Simulation summary

crystal & case & functional & remark & activation barrier from the separately adsorbed reactants [eV] \\
\hline
step in which adsorbed MoCl2 and adsorbed H react to give adsorbed MoCl and adsorbed HCl on Mo(111) & - & optB88-vdW//rev-vdW-DF2 & the same calculation in rev-vdW-DF2 missed its lab check; only an estimate, as no saddle converged; a reactant or product has no intact minimum & 3.17 \\
Al(CH3)2ClF(ads) + TiF3(ads) → Ti(CH3)F3(ads) + Al(CH3)ClF(ads) on Al-terminated γ-TiAl(110) & - & r2SCAN+rVV10//rev-vdW-DF2 & the same calculation in rev-vdW-DF2 missed its lab check; the energy of spin polarization is rev-vdW-DF2's; the saddle is only one stage's, and another may be higher; the barrier may be too low, as DFT didn't follow the whole path; DFT didn't follow the whole path; the slab's lower magnetic state isn't used & 0.51 \\
the reaction Ir(MeCp)(chd)* + O* → Ir(cyclo[C(CH2)CHCHCHCH])(chd)* + OH* on Ir(211) & chd: 1,3-cyclohexadiene & r2SCAN+rVV10//rev-vdW-DF2 & the same calculation in rev-vdW-DF2 missed its lab check & 2.28 \\
reaction Ru(C6H6)* + O* → Ru(cyclo[CCHCHCHCHCH])* + OH* on Ru(10-15) & - & RPBE//rev-vdW-DF2 & - & 1.80 \\
reaction Rh(Cp)* + O* → Rh(cyclo[CCHCHCHCH])* + OH* on Rh(111) & - & optB88-vdW//rev-vdW-DF2 & the same calculation in rev-vdW-DF2 missed its lab check & 1.65 \\
the reaction TaF5* + SiH3* → TaF4* + SiH3F* on Si-terminated TaSi2(10-12) & - & optB88-vdW//rev-vdW-DF2 & the same calculation in rev-vdW-DF2 missed its lab check; the saddle is only one stage's, and another may be higher; DFT didn't follow the whole path & 0.78 \\
the reaction N(CH3)3* + O* → CH3N(CH2)CH3* + OH* on W(110) & - & optB88-vdW//rev-vdW-DF2 & the same calculation in rev-vdW-DF2 missed its lab check & 1.49 \\
step in which adsorbed CHCHCHCHC and adsorbed O react to give adsorbed CHCCHCHC and adsorbed OH on Ni(111) & - & RPBE//rev-vdW-DF2 & a much lower path may exist & 1.45 \\
step in which adsorbed CH3CH2C(O)CHCHCHCH and adsorbed O react to give adsorbed CH3CH2C(O)CCHCHCH and adsorbed OH on Co(0001) & - & rev-vdW-DF2 & this method missed its lab check & 1.43 \\
HCl_ads + O_ads -> OH_ads + Cl_ads on RuAl(100) (Al-terminated) & - & RPBE//rev-vdW-DF2 & - & 0.13 \\
reaction TiF4* + Si* → TiF3* + SiF* on Si-terminated C49-TiSi2(021) (axes a < c < b) & - & optB88-vdW//rev-vdW-DF2 & the same calculation in rev-vdW-DF2 missed its lab check; DFT didn't follow the whole path & 0.27 \\
the reaction ScCp2* + AlH(CH3)2Cl* → ScHCp2* + Al(CH3)2Cl* on Al/Sc-terminated Al3Sc(111) & - & r2SCAN+rVV10//rev-vdW-DF2 & the same calculation in rev-vdW-DF2 missed its lab check; the saddle is only one stage's, and another may be higher; DFT didn't follow the whole path & 0.91 \\
cyclo[C(CH2)CHCHCHCH]* + O* → cyclo[C(CH2)CCHCHCH]* + OH* on Pt(111) & - & r2SCAN+rVV10//rev-vdW-DF2 & the same calculation in rev-vdW-DF2 missed its lab check & 1.66 \\
reaction Cu(hfac)* + H* → Cu* + Hhfac* on Cu(111) & Hhfac: hexafluoroacetylacetone (enol), hfac: hexafluoroacetylacetonate & optB88-vdW//rev-vdW-DF2 & the same calculation in rev-vdW-DF2 missed its lab check; the saddle has no imaginary mode on a rigid slab; the saddle is only one stage's, and another may be higher; DFT didn't follow the whole path & 1.15 \\